First-principles data

| Crystal | Symmetry | Theory | Shear modulus [GPa] | Modulus of elasticity [GPa] |
|---|---|---|---|---|
| Ti3Mo intermetallic | Immm, #71 | DFT-r2SCAN | 53 | 141 |
| Gd4AuBi3 intermetallic | Pm-3m, #221 | DFT-r2SCAN | 28 | 72 |
| Rb2BaCr2O8 | R-3m | r2SCAN+rVV10 | 20 | 53 |
| Ba2Pt intermetallic | P-3m1, #164 | DFT-r2SCAN | 6 | 16 |